First-principles data

We ran r2SCAN on Ni3In2Te2 (R-3m) and found that its CIE L* is 76, its a* is -2, its b* is -4 and its CIELAB chroma is 4.
We ran r2SCAN on tungsten osmium boride (W2OsB2) (Pnnm) and found that its CIE L* is 81, its a* is 0.00, its b* is 2 and its CIELAB chroma is 2.
We ran r2SCAN on strontium zirconium nickel arsenide (SrZrNi2As2) (P6_3/mmc) and found that its CIE L* is 70, its a* is -2, its b* is 6 and its CIELAB chroma is 6.
We ran r2SCAN on rhodium gallium arsenide (Rh5Ga2As) (Pbam) and found that its CIE L* is 82, its a* is -3, its b* is 4 and its CIELAB chroma is 5.